Simulation summary

In4Se5S (P1, No. 1) was studied in HSE06, where its calculated band gap equals 1.64 eV.
scandium niobium boride (Sc2NbB6) (P6/mmm, No. 191) was studied in r2SCAN, where its volume equals 9.6 Å³ per atom.
the Zr-Zn compound Zr3Zn (I4/mmm, No. 139) was studied in r2SCAN, where its calculated band gap equals 0.00 eV.
A (210) slab of B27 TiSi was studied in r2SCAN (remark: on (210), C next to Ti, H to Si and Ti), where its barrier to splitting adsorbed CH4 in r2SCAN equals 1.24 eV, its barrier to splitting gaseous CH4 in r2SCAN equals 1.08 eV, its energy of CH4's fragments side by side in r2SCAN equals 0.81 eV and its transition-state energy for splitting CH4 in r2SCAN equals 1.08 eV.
Within r²SCAN+rVV10, thallium lead sulfide (Tl2PbS2) (P-3m1, No. 164) is found to have a bulk modulus of 29 GPa.
Within r²SCAN+rVV10, a (012) slab of Na-Cd-Bi compound NaCdBi (Pnma, No. 62) is found to have a surface energy of 0.49 J/m².
Within r2SCAN, the Gd-Pt compound Gd3Pt (Pnma, No. 62) is found to have a volume of 28.9 Å³ per atom.
A (100) slab of alpha-Ti2Se was studied in the study of adsorption in BEEF-vdW (on RPBE's structures), where its spread of the adsorption energy of H over BEEF-vdW's ensemble equals 0.08 eV.
Within r2SCAN, a dilute Mn dopant in vanadium gallium carbide (V3GaC) (Cmcm, No. 63) is found to have a heat of solution of Mn of 0.42 eV, a heat of solution of Mn at saturation of 0.71 eV and a change of volume by one atom of Mn of 0.9 Å³.
Sc3BO6 (Pnma, No. 62) was studied in r2SCAN, where its formation energy equals -3.54 eV per atom.
Within HSE06, rubidium silver vanadium selenide (Rb2AgVSe4) (Fddd, No. 70) is found to have a calculated least direct gap of 2.09 eV.
Li2HgSiSe4 (I-42m, No. 121) was studied in r2SCAN, where its formation energy equals -0.84 eV per atom.
Within HSE06, strontium terbium fluoride (SrTbF5) (C2/c, No. 15) (remark: 4f levels left out) is found to have a calculated least direct gap of 9.43 eV and a calculated band gap with spin-orbit coupling of 9.42 eV.
wurtzite-derived Zn2PN3 was studied in the study of doping limits (r²SCAN, against HSE06's band edges), where its p-type doping limit above the valence-band top equals 0.46 eV and its n-type doping limit below the conduction-band bottom equals 0.73 eV.
An interstitial hydrogen atom (H_i) in barium zinc phosphide (Ba2Zn2P3) (C2/m, No. 12) was studied in r²SCAN+rVV10, where its change of the cell's net moment with one H atom added equals 0.00 μB.
strontium zirconium nitride (Sr4ZrN4) (P-1, No. 2) was studied in the study of doping limits (r²SCAN, against HSE06's band edges), where its p-type doping limit above the valence-band top equals 0.72 eV.
Within HSE06, Sr4GeN4 (C2/c) is found to have a calculated band gap of 1.98 eV.
An interstitial sulfur atom (S_i) in palladium germanide (Pd5Ge2) (C2/c, No. 15) was studied in r2SCAN, where its binding energy of one added S atom equals -0.53 eV, its volume that one added S atom takes up equals 19.9 Å³ and its change of the cell's net moment with one S atom added equals 0.00 μB.
rhodium silicide (Rh5Si3) (Pbam, No. 55) was studied in r2SCAN, where its density equals 9.41 g/cm³, its energy above competing phases equals 42 meV/atom, its cohesive energy equals 5.93 eV/atom and its states at Fermi level equals 0.51 per eV per atom. In the lab, it shows a density of 9.562 g/cm³ (X-ray).
Within scattering in proportion to the density of states in r²SCAN with spin-orbit coupling, potassium zinc arsenide (KZnAs) (P63/mmc, No. 194) (temperature: 300, doping: 20) is found to have a Seebeck coefficient with 10²⁰ electrons per cm³ at 300 K, with scattering in proportion to the density of states of 4 μV/K and a Seebeck coefficient with 10²⁰ holes per cm³ at 300 K, with scattering in proportion to the density of states of 11 μV/K.
nordenskiöldine (CaSn(BO3)2) was studied in HSE06, where its calculated band gap equals 5.88 eV.
barium strontium oxide (BaSr4O5) (R-3m, No. 166) was studied in r²SCAN+rVV10, where its formation energy equals -2.99 eV per atom.
lutetium copper telluride (LuCuTe2) (P3m1, No. 156) was studied in r²SCAN+rVV10, where its volume equals 27.0 Å³ per atom.
A (100) slab of Sr-Cu-Ga compound Sr3Cu2Ga3 (C2/m, No. 12) was studied in r2SCAN, where its surface energy equals 0.58 J/m².